Simulation summary

formula	symmetry	method	calculated energy band gap [eV]	expt.
Ti4MoMn5	P4/mmm	DFT-r2SCAN	0.00	-
Mn2Si2Sr	#139	DFT-r2SCAN	0.00	-
BaSn5	Immm	DFT-r2SCAN	0.00	BaSn5 (hP6-BaSn5 type, P6/mmm): band gap 0 eV (a metal, no gap)
Mg2PtSn	#36	DFT-HSE06	0.00	-
C12H14Cl2N2OSZn	#2	DFT-HSE06	3.86	-
Cs2HgI	Cmcm	DFT-HSE06	0.00	-
BeCs2GeO4	#70	DFT-r2SCAN	4.58	-
CuORb	#139	DFT-HSE06	2.75	-